DFT results

HfF4(100) with one added HfF4 unit, ligand transfer F* + BCl3 → Cl* + BFCl2, which hands Cl to the added Hf atom (originally bonded to 6 F), 1.52 nm² cell by rev-vdW-DF2//r2SCAN+rVV10 (remark: not checked against measurements) => energy of the most strongly bound state found (relative to the separated reactants) -0.86 eV, reaction energy (from the most strongly bound state found to the separated products) 0.59 eV
(01-12) InF3, ligand transfer F* + Al(C2H5)3 → C2H5* + AlF(C2H5)2, which hands C2H5 to a top In atom (originally bonded to 6 F), surface area of 1.17 nm² per cell by ωB97M-V//r2SCAN+rVV10 (remark: not checked against measurements) => energy of the most strongly bound state found (relative to the separated reactants) -3.17 eV, reaction energy (from the most strongly bound state found to the separated products) 2.60 eV
fivefold site of ScF3(100), ligand transfer F* + SiCl(CH3)3 → Cl* + SiF(CH3)3, which hands Cl to a top Sc atom (originally bonded to 5 F), surface area of 1.62 nm² per cell by RPBE//r2SCAN+rVV10 (remark: not checked against measurements) => energy of the most strongly bound state found (relative to the separated reactants) -0.62 eV, reaction energy (from the most strongly bound state found to the separated products) 0.60 eV
β-ZrF4 (-111) facet, ligand transfer F* + AlCl(CH3)2 → CH3* + AlFCl(CH3), which hands CH3 to a top Zr atom (originally bonded to 6 F), surface area of 1.80 nm² per cell by HSE06-D3(BJ)//r2SCAN+rVV10 (remark: not checked against measurements) => energy of the most strongly bound state found (relative to the separated reactants) -1.59 eV, reaction energy (from the most strongly bound state found to the separated products) 2.09 eV
α-AlF3(01-12) at the pentacoordinated surface site, ligand transfer F* + BCl3 → Cl* + BFCl2, which hands Cl to a top Al atom (originally bonded to 5 F), surface area of 1.92 nm² per cell by r2SCAN+rVV10 (remark: not checked against measurements) => energy of the most strongly bound state found (relative to the separated reactants) -1.49 eV
fluorinated (-111)-oriented slab of monoclinic HfO2 with 18.3 × 10¹⁴ fluorine atoms per cm², ligand transfer F* + Al(CH3)3 → CH3* + AlF(CH3)2, which hands CH3 to a top Hf atom (originally bonded to 5 F and 3 O), surface area of 1.31 nm² per cell by rev-vdW-DF2//r2SCAN+rVV10 (remark: not checked against measurements; the starting site has a lower form; the surface is metastable, as it has a lower form) => energy of the most strongly bound state found (relative to the separated reactants) -1.35 eV, reaction energy (from the most strongly bound state found to the separated products) 1.57 eV